DFT results

Ca2Au4AgSn3 in P-4m2
functional: PET-OMat-S (machine-learned potential)
remark: without LO-TO splitting
highest zone-center phonon: 184 cm⁻¹

cubic Y3Tl in No. 221
functional: PET-OMat-S (machine-learned potential)
remark: without LO-TO splitting
highest zone-center phonon: 158 cm⁻¹

PbHgSeTe in Pmm2
functional: GGA-PBEsol
remark: without LO-TO splitting
highest zone-center phonon: 136 cm⁻¹

cubic Li2MoSe4 in No. 227
functional: PBEsol+U
remark: without LO-TO splitting
highest zone-center phonon: 338 cm⁻¹

trigonal Cd2Zn4SeTe5 in No. 156
functional: PET-OMat-S (machine-learned potential)
remark: without LO-TO splitting
highest zone-center phonon: 206 cm⁻¹

trigonal InAlPSb in No. 156
functional: PET-OMat-S (machine-learned potential)
remark: without LO-TO splitting
highest zone-center phonon: 325 cm⁻¹

rhombohedral PbIrF6 in No. 148
functional: SevenNet-l3i5 (machine-learned potential)
remark: doubtful: it relaxed to a cell whose proportions differ from the given one's by over 8%; without LO-TO splitting
highest zone-center phonon: 600 cm⁻¹

orthorhombic La3NbO7 in No. 62, biaxially strained by +2.4% in the (100) plane
functional: r²SCAN
remark: without LO-TO splitting
highest zone-center phonon: 835 cm⁻¹

langasite-type Ca3Al3Si2TaO14
functional: GGA-PBEsol
remark: without LO-TO splitting
highest zone-center phonon: 975 cm⁻¹

cubic Ta3Ni in No. 223
functional: SevenNet-0 (machine-learned potential)
remark: without LO-TO splitting
highest zone-center phonon: 200 cm⁻¹

tetragonal AgCu2AsSe4 in No. 111
functional: GGA-PBEsol
remark: without LO-TO splitting
highest zone-center phonon: 202 cm⁻¹

tetragonal PdTl6 in No. 123
functional: SevenNet-l3i5 (machine-learned potential)
remark: without LO-TO splitting
highest zone-center phonon: 76 cm⁻¹